First-principles data

GeO$_{6}$Ti$_{2}$ [C222] by GGA-PBE -> theoretical density 2.539 g/cm³, average nearest-neighbour interatomic distance 1.784 Å, lattice parameter a 5.698 Å, b lattice parameter 9.759 Å, lattice parameter c 6.218 Å, average distance from the Ti site to its 4 nearest neighbors 1.816 Å
Pt$_{4}$Y$_{3}$ [R$\bar{3}$] by r²SCAN -> theoretical density 12.12 g/cm³, average nearest-neighbour interatomic distance 2.845 Å, lattice parameter a 13.20 Å, lattice parameter c 5.706 Å, average first-shell bond length around the Pt site 3.064 Å